First-principles data

| crystal | space group | system | theory | remark | result |
|---|---|---|---|---|---|
| Y3InO6 | Cmc21 | temperature: 300, mass of: In, mass: 27.0 | Boltzmann equation in r²SCAN, with In's mass set to 27 | - | average lattice thermal conductivity at room temperature (BTE, r2SCAN) with the atomic mass of one element changed 4.44 W/(m·K); largest principal value of the r2SCAN BTE lattice thermal conductivity tensor at room temperature with the mass of one element artificially altered 5.89 W/(m·K); lattice thermal conductivity along the least conductive direction at room temperature (BTE, r2SCAN, one element's atomic mass modified) 3.61 W/(m·K); ratio of κ_ph along the most conductive direction to that along the least conductive at room temperature with one element assigned a different mass (Boltzmann transport, r²SCAN meta-GGA) 1.63; κ_lat (avg., isotopically pure, 300 K, r2SCAN-BTE, mass of one element modified) 4.44 W/(m·K); average frequency-normalised phonon broadening at room temperature from Boltzmann transport in r2SCAN with a modified mass for one element 2.10 % |
| CaMg5O6 | C2/m, #12 | temperature: 300, mass of: Ca, mass: 87.6 | Boltzmann equation in r²SCAN, with Ca's mass set to 87.6 | - | average lattice thermal conductivity at room temperature (BTE, r2SCAN) with the atomic mass of one element changed 10.47 W/(m·K); largest principal value of the r2SCAN BTE lattice thermal conductivity tensor at room temperature with the mass of one element artificially altered 11.29 W/(m·K); lattice thermal conductivity along the least conductive direction at room temperature (BTE, r2SCAN, one element's atomic mass modified) 9.62 W/(m·K); ratio of κ_ph along the most conductive direction to that along the least conductive at room temperature with one element assigned a different mass (Boltzmann transport, r²SCAN meta-GGA) 1.17; κ_lat (avg., isotopically pure, 300 K, r2SCAN-BTE, mass of one element modified) 10.72 W/(m·K); average frequency-normalised phonon broadening at room temperature from Boltzmann transport in r2SCAN with a modified mass for one element 1.40 % |
| CdMg2Te3 | Cc, #9 | temperature: 300, mass of: Cd, mass: 24.3 | Boltzmann equation in r²SCAN+rVV10, with Cd's mass set to 24.3 | - | average lattice thermal conductivity at room temperature (BTE, r2SCAN) with the atomic mass of one element changed 8.86 W/(m·K); largest principal value of the r2SCAN BTE lattice thermal conductivity tensor at room temperature with the mass of one element artificially altered 9.31 W/(m·K); lattice thermal conductivity along the least conductive direction at room temperature (BTE, r2SCAN, one element's atomic mass modified) 8.46 W/(m·K); ratio of κ_ph along the most conductive direction to that along the least conductive at room temperature with one element assigned a different mass (Boltzmann transport, r²SCAN meta-GGA) 1.10; κ_lat (avg., isotopically pure, 300 K, r2SCAN-BTE, mass of one element modified) 9.07 W/(m·K); average frequency-normalised phonon broadening at room temperature from Boltzmann transport in r2SCAN with a modified mass for one element 1.33 % |
| MgZnTeSe | P3m1 | temperature: 300, mass of: Se, mass: 32.1 | Boltzmann equation in r²SCAN, with Se's mass set to 32.1 | - | average lattice thermal conductivity at room temperature (BTE, r2SCAN) with the atomic mass of one element changed 13.79 W/(m·K); largest principal value of the r2SCAN BTE lattice thermal conductivity tensor at room temperature with the mass of one element artificially altered 15.55 W/(m·K); lattice thermal conductivity along the least conductive direction at room temperature (BTE, r2SCAN, one element's atomic mass modified) 10.29 W/(m·K); ratio of κ_ph along the most conductive direction to that along the least conductive at room temperature with one element assigned a different mass (Boltzmann transport, r²SCAN meta-GGA) 1.51; κ_lat (avg., isotopically pure, 300 K, r2SCAN-BTE, mass of one element modified) 14.44 W/(m·K); average frequency-normalised phonon broadening at room temperature from Boltzmann transport in r2SCAN with a modified mass for one element 1.06 % |
| AsBeGeP | Cc, #9 | temperature: 300, mass of: As, mass: 31.0 | Boltzmann equation in r²SCAN, with As's mass set to 31 | - | average lattice thermal conductivity at room temperature (BTE, r2SCAN) with the atomic mass of one element changed 51.10 W/(m·K); largest principal value of the r2SCAN BTE lattice thermal conductivity tensor at room temperature with the mass of one element artificially altered 52.13 W/(m·K); lattice thermal conductivity along the least conductive direction at room temperature (BTE, r2SCAN, one element's atomic mass modified) 49.65 W/(m·K); ratio of κ_ph along the most conductive direction to that along the least conductive at room temperature with one element assigned a different mass (Boltzmann transport, r²SCAN meta-GGA) 1.05; κ_lat (avg., isotopically pure, 300 K, r2SCAN-BTE, mass of one element modified) 61.44 W/(m·K); average frequency-normalised phonon broadening at room temperature from Boltzmann transport in r2SCAN with a modified mass for one element 0.23 % |
| Sr3CaO4 | Imm2 | temperature: 300, mass of: Sr, mass: 24.3 | Boltzmann equation in r²SCAN, with Sr's mass set to 24.3 | - | average lattice thermal conductivity at room temperature (BTE, r2SCAN) with the atomic mass of one element changed 18.47 W/(m·K); largest principal value of the r2SCAN BTE lattice thermal conductivity tensor at room temperature with the mass of one element artificially altered 25.00 W/(m·K); lattice thermal conductivity along the least conductive direction at room temperature (BTE, r2SCAN, one element's atomic mass modified) 14.61 W/(m·K); ratio of κ_ph along the most conductive direction to that along the least conductive at room temperature with one element assigned a different mass (Boltzmann transport, r²SCAN meta-GGA) 1.71; κ_lat (avg., isotopically pure, 300 K, r2SCAN-BTE, mass of one element modified) 18.59 W/(m·K); average frequency-normalised phonon broadening at room temperature from Boltzmann transport in r2SCAN with a modified mass for one element 1.50 % |
| HgMg2S4Zn | I-42m, #121 | temperature: 300, mass of: Hg, mass: 24.3 | Boltzmann equation in r²SCAN+rVV10, with Hg's mass set to 24.3 | - | average lattice thermal conductivity at room temperature (BTE, r2SCAN) with the atomic mass of one element changed 7.65 W/(m·K); largest principal value of the r2SCAN BTE lattice thermal conductivity tensor at room temperature with the mass of one element artificially altered 8.02 W/(m·K); lattice thermal conductivity along the least conductive direction at room temperature (BTE, r2SCAN, one element's atomic mass modified) 6.91 W/(m·K); ratio of κ_ph along the most conductive direction to that along the least conductive at room temperature with one element assigned a different mass (Boltzmann transport, r²SCAN meta-GGA) 1.16; κ_lat (avg., isotopically pure, 300 K, r2SCAN-BTE, mass of one element modified) 7.78 W/(m·K); average frequency-normalised phonon broadening at room temperature from Boltzmann transport in r2SCAN with a modified mass for one element 1.73 % |
| chalcopyrite As2MgSn | I-42d, #122 | temperature: 300, mass of: As, mass: 121.8 | Boltzmann equation in r²SCAN+rVV10, with As's mass set to 121.8 | - | average lattice thermal conductivity at room temperature (BTE, r2SCAN) with the atomic mass of one element changed 13.67 W/(m·K); largest principal value of the r2SCAN BTE lattice thermal conductivity tensor at room temperature with the mass of one element artificially altered 14.35 W/(m·K); lattice thermal conductivity along the least conductive direction at room temperature (BTE, r2SCAN, one element's atomic mass modified) 13.34 W/(m·K); ratio of κ_ph along the most conductive direction to that along the least conductive at room temperature with one element assigned a different mass (Boltzmann transport, r²SCAN meta-GGA) 1.08; κ_lat (avg., isotopically pure, 300 K, r2SCAN-BTE, mass of one element modified) 13.87 W/(m·K); average frequency-normalised phonon broadening at room temperature from Boltzmann transport in r2SCAN with a modified mass for one element 0.75 % |
| Ca6O8Th | Fm-3m, #225 | temperature: 300, grain: 20, mass of: Th, mass: 91.2 | Boltzmann equation in r²SCAN, with Th's mass set to 91.2 | - | average lattice thermal conductivity at room temperature (BTE, r2SCAN) with the atomic mass of one element changed 4.55 W/(m·K); largest principal value of the r2SCAN BTE lattice thermal conductivity tensor at room temperature with the mass of one element artificially altered 4.55 W/(m·K); lattice thermal conductivity along the least conductive direction at room temperature (BTE, r2SCAN, one element's atomic mass modified) 4.55 W/(m·K); ratio of κ_ph along the most conductive direction to that along the least conductive at room temperature with one element assigned a different mass (Boltzmann transport, r²SCAN meta-GGA) 1.00; κ_lat (avg., isotopically pure, 300 K, r2SCAN-BTE, mass of one element modified) 4.57 W/(m·K); average frequency-normalised phonon broadening at room temperature from Boltzmann transport in r2SCAN with a modified mass for one element 3.35 % |
| SiSnTe2 | Pm, #6 | temperature: 300, mass of: Si, mass: 72.6 | Boltzmann equation in r²SCAN+rVV10, with Si's mass set to 72.6 | - | average lattice thermal conductivity at room temperature (BTE, r2SCAN) with the atomic mass of one element changed 1.94 W/(m·K); largest principal value of the r2SCAN BTE lattice thermal conductivity tensor at room temperature with the mass of one element artificially altered 2.48 W/(m·K); lattice thermal conductivity along the least conductive direction at room temperature (BTE, r2SCAN, one element's atomic mass modified) 1.53 W/(m·K); ratio of κ_ph along the most conductive direction to that along the least conductive at room temperature with one element assigned a different mass (Boltzmann transport, r²SCAN meta-GGA) 1.62; κ_lat (avg., isotopically pure, 300 K, r2SCAN-BTE, mass of one element modified) 1.95 W/(m·K); average frequency-normalised phonon broadening at room temperature from Boltzmann transport in r2SCAN with a modified mass for one element 3.52 % |
| GaLa3O6 | Cmc21, #36 | temperature: 300, mass of: Ga, mass: 300.0 | Boltzmann equation in r²SCAN, with Ga's mass set to 300 | - | average lattice thermal conductivity at room temperature (BTE, r2SCAN) with the atomic mass of one element changed 3.08 W/(m·K); largest principal value of the r2SCAN BTE lattice thermal conductivity tensor at room temperature with the mass of one element artificially altered 3.81 W/(m·K); lattice thermal conductivity along the least conductive direction at room temperature (BTE, r2SCAN, one element's atomic mass modified) 2.34 W/(m·K); ratio of κ_ph along the most conductive direction to that along the least conductive at room temperature with one element assigned a different mass (Boltzmann transport, r²SCAN meta-GGA) 1.63; κ_lat (avg., isotopically pure, 300 K, r2SCAN-BTE, mass of one element modified) 3.09 W/(m·K); average frequency-normalised phonon broadening at room temperature from Boltzmann transport in r2SCAN with a modified mass for one element 2.64 % |
| zinc-blende BePo | F-43m | temperature: 300, grain: 20, mass of: Po, mass: 127.6 | Boltzmann equation in r²SCAN, with Po's mass set to 127.6 | - | average lattice thermal conductivity at room temperature (BTE, r2SCAN) with the atomic mass of one element changed 94.15 W/(m·K); largest principal value of the r2SCAN BTE lattice thermal conductivity tensor at room temperature with the mass of one element artificially altered 94.15 W/(m·K); lattice thermal conductivity along the least conductive direction at room temperature (BTE, r2SCAN, one element's atomic mass modified) 94.15 W/(m·K); ratio of κ_ph along the most conductive direction to that along the least conductive at room temperature with one element assigned a different mass (Boltzmann transport, r²SCAN meta-GGA) 1.00; κ_lat (avg., isotopically pure, 300 K, r2SCAN-BTE, mass of one element modified) 94.15 W/(m·K); average frequency-normalised phonon broadening at room temperature from Boltzmann transport in r2SCAN with a modified mass for one element 0.32 % |
| SSiY2 | I41/amd, #141 | temperature: 300, mass of: S, mass: 79.0 | Boltzmann equation in r²SCAN, with S's mass set to 79 | without scattering by electrons; metallic, and in good metals electrons carry most of the heat; the lattice part leaves out scattering by electrons, so may be too high | average lattice thermal conductivity at room temperature (BTE, r2SCAN) with the atomic mass of one element changed 20.58 W/(m·K); largest principal value of the r2SCAN BTE lattice thermal conductivity tensor at room temperature with the mass of one element artificially altered 21.24 W/(m·K); lattice thermal conductivity along the least conductive direction at room temperature (BTE, r2SCAN, one element's atomic mass modified) 19.26 W/(m·K); ratio of κ_ph along the most conductive direction to that along the least conductive at room temperature with one element assigned a different mass (Boltzmann transport, r²SCAN meta-GGA) 1.10; κ_lat (avg., isotopically pure, 300 K, r2SCAN-BTE, mass of one element modified) 20.84 W/(m·K); κ_L along a at room temperature (BTE, r2SCAN, one element's mass modified) 21.24 W/(m·K) |
| kyawthuite (BiO4Sb) | C2/c, #15 | temperature: 300, mass of: Bi, mass: 121.8 | Boltzmann equation in r²SCAN, with Bi's mass set to 121.8 | - | average lattice thermal conductivity at room temperature (BTE, r2SCAN) with the atomic mass of one element changed 8.60 W/(m·K); largest principal value of the r2SCAN BTE lattice thermal conductivity tensor at room temperature with the mass of one element artificially altered 11.64 W/(m·K); lattice thermal conductivity along the least conductive direction at room temperature (BTE, r2SCAN, one element's atomic mass modified) 6.45 W/(m·K); ratio of κ_ph along the most conductive direction to that along the least conductive at room temperature with one element assigned a different mass (Boltzmann transport, r²SCAN meta-GGA) 1.80; κ_lat (avg., isotopically pure, 300 K, r2SCAN-BTE, mass of one element modified) 8.61 W/(m·K); average frequency-normalised phonon broadening at room temperature from Boltzmann transport in r2SCAN with a modified mass for one element 1.42 % |
| OPrSbZn | P4/nmm, #129 | temperature: 300, mass of: Zn, mass: 140.0 | Boltzmann equation in r²SCAN+rVV10, with Zn's mass set to 140 | - | average lattice thermal conductivity at room temperature (BTE, r2SCAN) with the atomic mass of one element changed 3.20 W/(m·K); largest principal value of the r2SCAN BTE lattice thermal conductivity tensor at room temperature with the mass of one element artificially altered 3.90 W/(m·K); lattice thermal conductivity along the least conductive direction at room temperature (BTE, r2SCAN, one element's atomic mass modified) 1.81 W/(m·K); ratio of κ_ph along the most conductive direction to that along the least conductive at room temperature with one element assigned a different mass (Boltzmann transport, r²SCAN meta-GGA) 2.16; κ_lat (avg., isotopically pure, 300 K, r2SCAN-BTE, mass of one element modified) 3.23 W/(m·K); average frequency-normalised phonon broadening at room temperature from Boltzmann transport in r2SCAN with a modified mass for one element 4.20 % |
| S3TeZn4 | R3m, #160 | temperature: 300, grain: 20, mass of: S, mass: 79.0 | Boltzmann equation in r²SCAN+rVV10, with S's mass set to 79 | - | average lattice thermal conductivity at room temperature (BTE, r2SCAN) with the atomic mass of one element changed 11.76 W/(m·K); largest principal value of the r2SCAN BTE lattice thermal conductivity tensor at room temperature with the mass of one element artificially altered 12.94 W/(m·K); lattice thermal conductivity along the least conductive direction at room temperature (BTE, r2SCAN, one element's atomic mass modified) 9.40 W/(m·K); ratio of κ_ph along the most conductive direction to that along the least conductive at room temperature with one element assigned a different mass (Boltzmann transport, r²SCAN meta-GGA) 1.38; κ_lat (avg., isotopically pure, 300 K, r2SCAN-BTE, mass of one element modified) 12.27 W/(m·K); average frequency-normalised phonon broadening at room temperature from Boltzmann transport in r2SCAN with a modified mass for one element 0.90 % |
| Nb2O4Sr | Pbcm, #57 | temperature: 300, mass of: Sr, mass: 300.0 | Boltzmann equation in r²SCAN, with Sr's mass set to 300 | - | average lattice thermal conductivity at room temperature (BTE, r2SCAN) with the atomic mass of one element changed 22.50 W/(m·K); largest principal value of the r2SCAN BTE lattice thermal conductivity tensor at room temperature with the mass of one element artificially altered 31.07 W/(m·K); lattice thermal conductivity along the least conductive direction at room temperature (BTE, r2SCAN, one element's atomic mass modified) 7.20 W/(m·K); ratio of κ_ph along the most conductive direction to that along the least conductive at room temperature with one element assigned a different mass (Boltzmann transport, r²SCAN meta-GGA) 4.31; κ_lat (avg., isotopically pure, 300 K, r2SCAN-BTE, mass of one element modified) 22.87 W/(m·K); average frequency-normalised phonon broadening at room temperature from Boltzmann transport in r2SCAN with a modified mass for one element 0.65 % |
| ferroelectric LiNbO3 | R3c | temperature: 300, mass of: Nb, mass: 180.9 | Boltzmann equation in r²SCAN, with Nb's mass set to 180.9 | - | average lattice thermal conductivity at room temperature (BTE, r2SCAN) with the atomic mass of one element changed 4.75 W/(m·K); largest principal value of the r2SCAN BTE lattice thermal conductivity tensor at room temperature with the mass of one element artificially altered 5.73 W/(m·K); lattice thermal conductivity along the least conductive direction at room temperature (BTE, r2SCAN, one element's atomic mass modified) 4.27 W/(m·K); ratio of κ_ph along the most conductive direction to that along the least conductive at room temperature with one element assigned a different mass (Boltzmann transport, r²SCAN meta-GGA) 1.34; κ_lat (avg., isotopically pure, 300 K, r2SCAN-BTE, mass of one element modified) 4.76 W/(m·K); average frequency-normalised phonon broadening at room temperature from Boltzmann transport in r2SCAN with a modified mass for one element 3.12 % |
| BiKMg | P4/nmm, #129 | temperature: 300, mass of: K, mass: 85.0 | Boltzmann equation in r²SCAN, with K's mass set to 85 | - | average lattice thermal conductivity at room temperature (BTE, r2SCAN) with the atomic mass of one element changed 2.86 W/(m·K); largest principal value of the r2SCAN BTE lattice thermal conductivity tensor at room temperature with the mass of one element artificially altered 3.64 W/(m·K); lattice thermal conductivity along the least conductive direction at room temperature (BTE, r2SCAN, one element's atomic mass modified) 1.31 W/(m·K); ratio of κ_ph along the most conductive direction to that along the least conductive at room temperature with one element assigned a different mass (Boltzmann transport, r²SCAN meta-GGA) 2.78; κ_lat (avg., isotopically pure, 300 K, r2SCAN-BTE, mass of one element modified) 2.93 W/(m·K); average frequency-normalised phonon broadening at room temperature from Boltzmann transport in r2SCAN with a modified mass for one element 1.25 % |
| SrP | P-62m | temperature: 300, mass of: P, mass: 74.9 | Boltzmann equation in r²SCAN, with P's mass set to 74.9 | - | average lattice thermal conductivity at room temperature (BTE, r2SCAN) with the atomic mass of one element changed 4.19 W/(m·K); largest principal value of the r2SCAN BTE lattice thermal conductivity tensor at room temperature with the mass of one element artificially altered 4.24 W/(m·K); lattice thermal conductivity along the least conductive direction at room temperature (BTE, r2SCAN, one element's atomic mass modified) 4.09 W/(m·K); ratio of κ_ph along the most conductive direction to that along the least conductive at room temperature with one element assigned a different mass (Boltzmann transport, r²SCAN meta-GGA) 1.04; κ_lat (avg., isotopically pure, 300 K, r2SCAN-BTE, mass of one element modified) 4.21 W/(m·K); average frequency-normalised phonon broadening at room temperature from Boltzmann transport in r2SCAN with a modified mass for one element 1.15 % |
| Y3Au3Sb4 | I-43d | temperature: 300, mass of: Au, mass: 63.5 | Boltzmann equation in r²SCAN, with Au's mass set to 63.5 | - | average lattice thermal conductivity at room temperature (BTE, r2SCAN) with the atomic mass of one element changed 1.87 W/(m·K); largest principal value of the r2SCAN BTE lattice thermal conductivity tensor at room temperature with the mass of one element artificially altered 1.87 W/(m·K); lattice thermal conductivity along the least conductive direction at room temperature (BTE, r2SCAN, one element's atomic mass modified) 1.87 W/(m·K); ratio of κ_ph along the most conductive direction to that along the least conductive at room temperature with one element assigned a different mass (Boltzmann transport, r²SCAN meta-GGA) 1.00; κ_lat (avg., isotopically pure, 300 K, r2SCAN-BTE, mass of one element modified) 1.95 W/(m·K); average frequency-normalised phonon broadening at room temperature from Boltzmann transport in r2SCAN with a modified mass for one element 1.56 % |
| CaNb2O6 | P21/c, #14 | temperature: 300, grain: 20, mass of: Ca, mass: 87.6 | Boltzmann equation in r²SCAN, with Ca's mass set to 87.6 | - | average lattice thermal conductivity at room temperature (BTE, r2SCAN) with the atomic mass of one element changed 4.07 W/(m·K); largest principal value of the r2SCAN BTE lattice thermal conductivity tensor at room temperature with the mass of one element artificially altered 5.54 W/(m·K); lattice thermal conductivity along the least conductive direction at room temperature (BTE, r2SCAN, one element's atomic mass modified) 3.33 W/(m·K); ratio of κ_ph along the most conductive direction to that along the least conductive at room temperature with one element assigned a different mass (Boltzmann transport, r²SCAN meta-GGA) 1.66; κ_lat (avg., isotopically pure, 300 K, r2SCAN-BTE, mass of one element modified) 4.09 W/(m·K); average frequency-normalised phonon broadening at room temperature from Boltzmann transport in r2SCAN with a modified mass for one element 2.49 % |
| CdGaSbTe | R3m, #160 | temperature: 300, mass of: Cd, mass: 200.6 | Boltzmann equation in r²SCAN+rVV10, with Cd's mass set to 200.6 | - | average lattice thermal conductivity at room temperature (BTE, r2SCAN) with the atomic mass of one element changed 5.87 W/(m·K); largest principal value of the r2SCAN BTE lattice thermal conductivity tensor at room temperature with the mass of one element artificially altered 6.42 W/(m·K); lattice thermal conductivity along the least conductive direction at room temperature (BTE, r2SCAN, one element's atomic mass modified) 4.76 W/(m·K); ratio of κ_ph along the most conductive direction to that along the least conductive at room temperature with one element assigned a different mass (Boltzmann transport, r²SCAN meta-GGA) 1.35; κ_lat (avg., isotopically pure, 300 K, r2SCAN-BTE, mass of one element modified) 5.98 W/(m·K); average frequency-normalised phonon broadening at room temperature from Boltzmann transport in r2SCAN with a modified mass for one element 1.58 % |
| cation-ordered wurtzite N4WZn3 | - | temperature: 300, mass of: W, mass: 96.0 | Boltzmann equation in r²SCAN, with W's mass set to 96 | - | average lattice thermal conductivity at room temperature (BTE, r2SCAN) with the atomic mass of one element changed 31.57 W/(m·K); largest principal value of the r2SCAN BTE lattice thermal conductivity tensor at room temperature with the mass of one element artificially altered 35.37 W/(m·K); lattice thermal conductivity along the least conductive direction at room temperature (BTE, r2SCAN, one element's atomic mass modified) 28.79 W/(m·K); ratio of κ_ph along the most conductive direction to that along the least conductive at room temperature with one element assigned a different mass (Boltzmann transport, r²SCAN meta-GGA) 1.23; κ_lat (avg., isotopically pure, 300 K, r2SCAN-BTE, mass of one element modified) 33.26 W/(m·K); average frequency-normalised phonon broadening at room temperature from Boltzmann transport in r2SCAN with a modified mass for one element 1.19 % |